Computed values

HSE06 gives Ru2Si3 (ruthenium sesquisilicide) (P-3m1, trigonal) a calculated band gap Eg of 0.00 eV. As measured, Ru2Si3 (orthorhombic, Pbcn) has a band gap of 0.7 eV (bulk sample, from intrinsic conduction, high-temperature resistivity).

DD-r2SCANH gives WMo2STe5 (Cm) a calculated band gap Eg of 1.20 eV.

HSE06 predicts that Na2CaGeCl6 (R3) (-2.25% biaxial strain in the (0001) plane, other dimensions held) has a calculated band gap Eg of 5.07 eV.

r2SCAN+SOC gives the Hf-Ru-In compound HfRu2In (Immm, orthorhombic) a calculated band gap Eg of 0.00 eV.

HSE06+D3(BJ) gives AlSe (aluminum monoselenide) (R3m, rhombohedral) a calculated band gap Eg of 1.88 eV.

v2-sregTM gives silver yttrium bismuth telluride (Ag2YBiTe4) (P2/m, monoclinic) (remark: doubtful: the gap is so narrow that the bands may be crossed or inverted) a calculated band gap Eg of 0.05 eV.

GW (G₀W₀@HSE06) predicts that rubidium rhodium selenide (RbRhSe2) (R-3m, rhombohedral) has a calculated band gap Eg of 1.88 eV.

LDA predicts that CGe2Si5 (R3m) has a calculated band gap Eg of 0.00 eV.

LDA gives magnesium cadmium zinc sulfide (MgCdZn3S5) (R3m, rhombohedral) (+2% biaxial strain in the (0001) plane) a calculated band gap Eg of 1.50 eV.

SCAN gives the Mg-Ni-Cu-Zn compound MgNiCuZn (F-43m, cubic) (at 2.5 GPa) a calculated band gap Eg of 0.00 eV.

DSH predicts that barium strontium gallium oxide (BaSrGa4O8) (P-31m, trigonal) has a calculated band gap Eg of 6.43 eV.

HISS+SOC gives strontium yttrium phosphide (SrY2P) (R-3m, rhombohedral) (on the lattice of CaY2P) a calculated band gap Eg of 0.00 eV.